Calculated properties

With DFT-HSE06, we obtain for an O vacancy near the interface of monoclinic HfO2(001) on amorphous SiO2 (z = 3.5 Å into a-SiO2 (z = 0 at interface 2), bonding neighbors: 2 Si) (remark: one site in one model; includes a wider rearrangement of the stack; this method missed its lab check) a transition level above valence band of monoclinic HfO2 (+2/0) of 2.00 eV, a transition level below conduction band of monoclinic HfO2 (+2/0) of 3.68 eV, a transition level above valence band of amorphous SiO2 (+2/0) of 2.61 eV and a transition level below conduction band of amorphous SiO2 (+2/0) of 4.87 eV.